Simulation summary

We ran r2SCAN+rVV10 on K2BiAlTe4 [I-42m] and found that its per-atom electron population of the occupied Te(5s) states is 1.8, its DOS-weighted average of E − E_VBM over occupied Te 5s states is -10.68 eV, its per-atom electron population of the occupied Te(5p) states is 4.6 and its DOS-weighted average of E − E_VBM over occupied Te 5p states is -2.15 eV.